Calculated properties

We ran PBEsol ΔSCF on HSE06 geometries on a Ge atom (bonded to 2 Ge at 2.46 Å and 1 Si at 2.46 Å; 2.0 Å from the defect's centre; 6.5 Å into the Si0.5Ge0.5 from the interface) at a Ge vacancy (charge -1; spin moment 1 μB; 7.8 Å into the Si0.5Ge0.5 from the interface) in a stack of pseudomorphic Si0.5Ge0.5 on Si(001) (remark: atoms' shifts narrowly missed their lab check; one small model of the interface; the mean of any spin-split line) and found that its Ge 2p core-level shift relative to the mean binding energy inside defect-free Si0.5Ge0.5 is -0.69 eV. We ran HSE06 ΔSCF on a Ge atom (bonded to 4 O at 1.65 to 1.81 Å; 1.7 Å from the defect's centre; 4.2 Å into the amorphous GeO2 from the interface) at an O dangling bond (backed by one Ge) (charge -1; 5.1 Å into the amorphous GeO2 from the interface) in a stack of GeO2 on Ge(001) (remark: atoms' shifts narrowly missed their lab check; one small model of the interface) and found that its change in the same atom's Ge 2p binding energy on introducing the defect is -2.03 eV. When a Ge atom (bonded to 1 N at 1.92 Å and 3 Ge at 2.46 to 2.60 Å; bonded to the added N; 1.9 Å into the Ge from the interface) at a Ge dangling bond (backed by three Ge) with N in place of the Ge (charge 0; 1.2 Å into the Ge from the interface) in a stack of Al2O3 on Ge(001) is calculated with HSE06 ΔSCF (remark: atoms' shifts narrowly missed their lab check; one small model of the interface), the Ge 2p core-level binding-energy shift ΔEB from the average peak position inside the pristine germanium is 0.50 eV. When a germanium–tantalum defect pair (Ge_Zr–Ta_Zr) in monoclinic ZrO2 (charge -1, atom: Ge with 3 O at 1.93 to 2.03 Å, part of the defect) is calculated with HSE06 ΔSCF on r2SCAN geometries (remark: such values missed their lab check), the Ge 2p core-level binding energy shift relative to substitutional Ge on the Zr site in charge state 0 is -2.13 eV. When vanadium incorporated on the germanium sublattice in rutile GeO2 in P4_2/mnm (charge +1, atom: Ge with 6 O at 1.86 to 1.92 Å, 2.9 Å from the defect) is calculated with HSE06 ΔSCF on r2SCAN geometries (remark: such values missed their lab check), the Ge 2p BE shift vs. pristine crystal is 0.43 eV. When a chlorine–germanium defect pair (Cl_O–Ge_Al) in corundum (Al2O3) (charge -2, atom: Ge with 3 O at 2.05 to 2.11 Å, 1 Al at 2.46 Å and 1 Cl at 2.65 Å, part of the defect) is calculated with PBEsol ΔSCF on r2SCAN geometries (remark: such values missed their lab check), the Ge 2p core-level binding energy shift relative to substitutional Ge on the Al site in charge state +1 is -5.53 eV. When a gallium–sulfur defect pair (Ga_Ge–S_Ge) in Ge (at the measured lattice, charge +1, atom: Ge with 3 Ge at 2.45 to 2.47 Å and 1 S at 2.49 Å, 2.5 Å from the defect) is calculated with r2SCAN ΔSCF (remark: such values missed their lab check; one k-point can split like atoms by about 0.3 eV; less sure, as charge may have moved towards the hole), the Ge 2p BE shift vs. pristine crystal is 0.82 eV and the final-state term of the Ge 2p CLS (referenced to the defect-free bulk) is -0.02 eV.